{"compound": "MgCd3Te4", "space_group": "P3m1", "system": "under uniaxial strain of -1% in the [1-100] direction", "method": "PBEsol", "theoretical E_gap [eV]": 0.94}
{"compound": "rock-salt CsF", "space_group": "Fm-3m", "system": "+1.6% uniaxial strain along [001], other dimensions held", "method": "r2SCAN", "effective mass of electrons [m₀]": 0.42}
{"compound": "AgCu8", "space_group": "I4/mmm", "method": "r2SCAN", "ΔH_f [eV/atom]": 0.05}
{"compound": "WTiMo2Te8", "space_group": "Pmm2", "method": "LDA", "theoretical E_gap [eV]": 0.00}
{"compound": "AgIn", "space_group": "P-1", "method": "r2SCAN", "ΔH_f [eV/atom]": -0.03}
{"compound": "Ag2HgGeSe2Te2", "space_group": "Fmm2", "method": "HSE06", "effective mass of electrons [m₀]": 0.06}
{"compound": "rhombohedral Al4C3", "space_group": "R-3m", "system": "-4.5% uniaxial strain along [1-100]", "method": "optB88-vdW", "strain energy E_s [meV/atom]": 22.11, "uniaxial stress (tension positive) [GPa]": -13.59}
{"compound": "YNiIn2", "space_group": "Cmcm", "method": "LDA", "theoretical E_gap [eV]": 0.00}
{"compound": "In2Ge2S7", "space_group": "Fd-3m", "method": "MACE-MPA-0 (machine-learned potential)", "ΔH_f [eV/atom]": -0.14}
{"compound": "strontium carbonate", "space_group": "R3m", "method": "HSE06", "a [Å]": 5.126, "c [Å]": 8.642, "theoretical density [g/cm3]": 3.740, "average nearest-neighbor distance ⟨d_NN⟩ [Å]": 1.534, "experimental value": "SrCO3 (strontianite, Pnma): density 3.78 g/cm³ (from specific gravity)"}
{"compound": "ZrIn2Ga", "space_group": "P4/mmm", "method": "PBEsol", "ΔH_f [eV/atom]": -0.32}
{"compound": "FrCdCl3", "space_group": "P63/mmc", "method": "PET-MAD-S 1.6 (machine-learned potential)", "stiffness matrix element C44 [GPa]": 4.26, "ν_H": 0.310}